First-principles data

[r2SCAN] tetragonal Ti2Ni2Pd in P4/mbm: plasma frequency = 2.83 eV, rms electron group velocity at EF = 2.71 ×10⁵ m/s, λ × ρ0 = 18.4 ×10⁻¹⁶ Ω m², lowest free-carrier plasma energy = 2.37 eV, ħω_p (max) = 3.59 eV, resistivity scaling figure of merit ρλ for the best axis = 11.9 ×10⁻¹⁶ Ω m²
[r2SCAN] tetragonal BaAuAl2Sn in I4mm: mean net atomic charge of Ba from Bader analysis = 1.23 e, mean net atomic charge of Au from Bader analysis = -2.46 e, mean net atomic charge of Al from Bader analysis = 1.25 e, mean net atomic charge of Sn from Bader analysis = -1.27 e